We ran ωB97X-D3(BJ) on the transition state of the gas-phase ligand exchange Rh(EtCp)(CO)2 + AlH3 → RhH(CO)2 + AlH2(EtCp) (singlet path, step 2 of 2) and found that its imaginary frequency ν‡ (absolute value) is 228 cm-1, its length of the additional Rh-Al bond between the two reactants is 2.52 Å, its Mayer bond order (MBO) of the additional Rh–Al bond linking the reactants is 0.41, its length of the additional Rh-H bond between the two reactants is 2.23 Å, its Mayer bond order (MBO) of the additional Rh–H bond linking the reactants is 0.15 and its net charge of the first reactant fragment from Hirshfeld population analysis is 0.09 e.